First-principles data

LDA gives the (100) surface of SrZrAg2Ga2 (Imm2) (8.6 Å film) (remark: doubtful: it includes the strain energy of another functional's geometry) a surface formation energy of 1.46 J/m^2.
PBEsol predicts that the (110) face of silver gallium oxide AgGaO2 (I-42d) (d_slab = 7.2 Å) has a surface formation energy of 1.00 J/m^2.
PBE predicts that the (11-20) surface of TaNbC2 (P-6m2) (6.1 Å film) has a surface formation energy of 2.47 J/m^2.
SevenNet-l3i5 (machine-learned potential) gives the (100) face of tin oxide SnO2 (I4/m) (d_slab = 5.4 Å) a surface formation energy of 0.79 J/m^2.